DFT results

Si–O bond breaking by OH⁻ in aqueous solution for Si(CF$_3$)(OH)$_2$–OSiH$_3$, a cluster model of a low-k dielectric film or silane monolayer (with 3 extra explicit water molecules and 1 M etchant, via an associative route) was studied in ωB97M-V/SMD//B3LYP-D4 (remark: this method missed its lab check), where its relative electronic energy of the pre-reactive complex (separated reactants set to zero) equals -114.0 kJ/mol, its electronic energy of the first transition structure (Si–O formation accompanied by 2 H transfers) measured from the reactants at infinite separation equals -70.9 kJ/mol, its electronic energy of INT (adduct) relative to infinitely separated reactants equals -139.0 kJ/mol, its relative electronic energy of TS2 (Si-O scission, separated reactants as zero) equals -82.9 kJ/mol and its electronic energy change from the isolated reactants to the product complex equals -106.8 kJ/mol.
Si–Ge bond cleavage in Si(GeH$_3$)(OH)$_2$-GeH$_3$ (a cluster model of SiGe) by OH⁻ in aqueous solution (with 4 extra explicit water molecules and 1 M etchant, via an associative route) was studied in ωB97M-V/SMD//B3LYP-D4 (remark: this method missed its lab check), where its relative electronic energy of the pre-reactive complex (separated reactants set to zero) equals -90.1 kJ/mol, its ΔE‡_el (separated reactants → TS1, Si-O bond formation) equals -36.0 kJ/mol, its ΔE$_{elec}$ of the first intermediate (adduct) vs. separated reactants equals -73.3 kJ/mol, its relative electronic energy of TS2 (Si-Ge scission, separated reactants as zero) equals -71.7 kJ/mol, its electronic energy ΔE of intermediate 2 (after bond scission, with a new group bound to the centre) referenced to the free reactants equals -113.5 kJ/mol and its TS3 electronic energy (H transfer, vs. free reactants) equals -85.8 kJ/mol.
Within ωB97M-V/SMD//B3LYP-D4, oxidation in aqueous solution of the Si-Si bond in SiHF-Si on an edge of a ten-silicon-atom cage capped with H, mimicking a (100) face, by H$_2$O$_2$ together with HCl (concerted oxidation pathway, 3 extra explicit waters, 1 mol L⁻¹ pre-associated etchant) (remark: this method missed its lab check) is found to have a relative electronic energy of the pre-reactive complex (separated reactants set to zero) of -21.1 kJ/mol, an electronic energy of the transition state relative to the separated reactants (3 Si-O bonds form, Si-Si breaks, O-O breaks and 2 H transfers) of 27.5 kJ/mol and an electronic energy change from the isolated reactants to the product complex of -538.8 kJ/mol.
N(CH$_3$)$_4$⁺-assisted Si–N cleavage by aqueous OH⁻ in the Si(CH$_3$)(NH$_2$)$_2$-NHSiH$_3$ model of SiCN (3 more waters included explicitly, 1 mol dm⁻³ etchant with its components already associated, proceeds associatively) was studied in ωB97M-V/SMD//B3LYP-D4 (remark: this method missed its lab check), where its relative electronic energy of the pre-reactive complex (separated reactants set to zero) equals -43.4 kJ/mol, its ΔE‡_el (separated reactants → TS1, Si-O bond formation) equals -2.9 kJ/mol, its electronic energy of INT (adduct) relative to infinitely separated reactants equals -38.2 kJ/mol, its relative electronic energy of transition state 2 (Si-N scission and H transfer, separated reactants as zero) equals -3.9 kJ/mol and its electronic energy change from the isolated reactants to the product complex equals -88.1 kJ/mol.
Within ωB97M-V/SMD//B3LYP-D4, the silicon nitride wet-etch step in which water, aided by H$_3$PO$_4$, cleaves the Si–N bond of Si(NH$_2$)$_2$-NH in the ring cluster model Si(NH$_2$)$_2$NH(SiH$_2$NH)$_3$ in aqueous solution (with 3 extra explicit water molecules and 1 M etchant, via an associative route) (remark: this method missed its lab check) is found to have a relative electronic energy of the pre-reactive complex (separated reactants set to zero) of -75.7 kJ/mol, a ΔE‡_el (separated reactants → TS1, Si-O bond formation) of -55.0 kJ/mol, a ΔE$_{elec}$ of the first intermediate (adduct) vs. separated reactants of -109.7 kJ/mol, an electronic energy of the second transition state (2 hydrogen transfers) with respect to the isolated reactants of -89.1 kJ/mol, an electronic energy ΔE of intermediate 2 (adduct) referenced to the free reactants of -136.4 kJ/mol and an electronic energy of TS3 (Si–O bond formation) relative to separated reactants of -96.4 kJ/mol.
HBr-mediated Cd–S bond scission in the CdS model cluster Cd(OH)(H$_2$O)$_2$-SH in water (pathway with the new ligand coordinating to the metal first, 3 additional explicit waters, preformed etchant complex at 1 mol/L) was studied in ωB97M-V/SMD//B3LYP-D4 (remark: this method missed its lab check; includes the metal's uptake of water; the metal may hold too few waters), where its relative electronic energy of the pre-reactive complex (separated reactants set to zero) equals -148.3 kJ/mol, its ΔE‡_el (separated reactants → TS1, Cd-Br bond formation) equals -139.9 kJ/mol, its reaction intermediate electronic energy (bond not yet cleaved, incoming non-water group coordinated to the metal, zero at infinitely separated reactants) equals -169.9 kJ/mol, its relative electronic energy of TS2 (Cd-S scission, separated reactants as zero) equals -108.7 kJ/mol and its electronic energy change from the isolated reactants to the product complex equals -109.0 kJ/mol.
Si–N bond cleavage in the silicon nitride cluster model Si(NHSiH$_3$)F$_2$-NHSiH$_3$ by F⁻ with NH$_4$⁺ in aqueous solution (3 more waters included explicitly, 1 mol dm⁻³ etchant with its components already associated, proceeds associatively) was studied in ωB97M-V/SMD//B3LYP-D4 (remark: this method missed its lab check), where its relative electronic energy of the pre-reactive complex (separated reactants set to zero) equals -37.8 kJ/mol, its ΔE‡_el (separated reactants → TS1, Si-F bond formation) equals -29.7 kJ/mol, its ΔE$_{elec}$ of the first intermediate (adduct) vs. separated reactants equals -83.8 kJ/mol, its ΔE(TS2, H transfer) relative to separated reactants equals -30.0 kJ/mol, its electronic energy ΔE of intermediate 2 (adduct) referenced to the free reactants equals -53.2 kJ/mol and its electronic energy of TS3 (Si–O bond formation) relative to separated reactants equals -26.5 kJ/mol.
Within ωB97M-V/SMD//B3LYP-D4, the aqueous cleavage of the Si-Si bond of Si(OH)2-Si on an edge of a ten-atom cage cut from silicon and capped with H, as on a (100) face (a cluster model of silicon) by HF2⁻ with NH4⁺ (3 further explicit waters, etchant at 1 mol/L, its parts already together, associative path) (remark: this method missed its lab check) is found to have a relative electronic energy of the pre-reactive complex (separated reactants set to zero) of -49.6 kJ/mol, a ΔE‡_el (separated reactants → TS1, Si-F bond formation) of -21.7 kJ/mol, a ΔE$_{elec}$ of the first intermediate (adduct) vs. separated reactants of -31.5 kJ/mol, a TS2 electronic energy referenced to the free reactants (Si-Si bond-breaking step) of -24.5 kJ/mol, an electronic energy ΔE of intermediate 2 (after bond scission, with a new group bound to the centre) referenced to the free reactants of -33.7 kJ/mol and a TS3 electronic energy relative to the sum of the isolated reactant energies (3-fold H transfer) of -15.8 kJ/mol.
the aqueous cleavage of the Si-N bond of Si(NH2)(OH)2-N(SiH3)2 (a cluster model of silicon nitride) by HO2⁻ (keeping its O-O bond) (3 further explicit waters, etchant at 1 mol/L, associative path) was studied in ωB97M-V/SMD//B3LYP-D4 (remark: this method missed its lab check), where its relative electronic energy of the pre-reactive complex (separated reactants set to zero) equals -79.3 kJ/mol, its ΔE‡_el (separated reactants → TS1, Si-O bond formation) equals -27.9 kJ/mol, its ΔE$_{elec}$ of the first intermediate (adduct) vs. separated reactants equals -65.4 kJ/mol, its ΔE(TS2, H transfer) relative to separated reactants equals -42.2 kJ/mol, its electronic energy ΔE of intermediate 2 (adduct) referenced to the free reactants equals -71.3 kJ/mol and its electronic energy of TS3 (Si–O bond formation) relative to separated reactants equals -43.4 kJ/mol.
Within ωB97M-V/SMD//B3LYP-D4, the peracetic-acid oxidation of the Si-C linkage in SiF$_3$-CH$_2$SiH$_3$, a molecular model of SiC or SiCO, in aqueous solution (3 additional explicit water molecules, 1 M etchant, stepwise oxidation) (remark: this method missed its lab check) is found to have a relative electronic energy of the pre-reactive complex (separated reactants set to zero) of -27.9 kJ/mol, an electronic energy of the first transition state relative to the separated reactants (2 Si-O bonds form and H transfer) of 14.6 kJ/mol, an electronic energy of INT (adduct) relative to infinitely separated reactants of -23.7 kJ/mol and an electronic energy change from the isolated reactants to the product complex of -356.7 kJ/mol.
Within ωB97M-V/SMD//B3LYP-D4, Si–O bond cleavage in SiF$_3$-OTi(OH)$_3$ (titanium silicate cluster model) by HF in aqueous solution (with 3 extra explicit water molecules and 1 M etchant, via an associative route) (remark: this method missed its lab check; includes the metal's uptake of water; the metal may hold too few waters; forms with a further bridge, which can be much lower, were left out) is found to have a relative electronic energy of the pre-reactive complex (separated reactants set to zero) of -77.9 kJ/mol, a ΔE‡_el (separated reactants → TS1, Si-F bond formation) of -65.1 kJ/mol, a ΔE$_{elec}$ of the first intermediate (adduct) vs. separated reactants of -103.2 kJ/mol, an electronic energy of the second transition state (2 hydrogen transfers) with respect to the isolated reactants of -55.4 kJ/mol, an electronic energy ΔE of intermediate 2 (adduct) referenced to the free reactants of -89.9 kJ/mol and an electronic energy of TS3 (Si–O bond formation) relative to separated reactants of -73.1 kJ/mol.
the aqueous cleavage of the Si-N bond of Si(NH2)(OH)2-NHSiH3 (a cluster model of silicon nitride) by two HF (3 further explicit waters, etchant at 1 mol/L, its parts already together, associative path) was studied in ωB97M-V/SMD//B3LYP-D4 (remark: this method missed its lab check), where its relative electronic energy of the pre-reactive complex (separated reactants set to zero) equals -78.1 kJ/mol, its electronic energy of the first transition state (Si–F bond formation with hydrogen transfer) with respect to the isolated reactants equals -66.0 kJ/mol, its ΔE$_{elec}$ of the first intermediate (adduct) vs. separated reactants equals -120.5 kJ/mol, its electronic energy of the second transition state (2 hydrogen transfers) with respect to the isolated reactants equals -90.7 kJ/mol, its electronic energy ΔE of intermediate 2 (adduct) referenced to the free reactants equals -139.1 kJ/mol and its electronic energy change from the isolated reactants to the product complex equals -176.8 kJ/mol.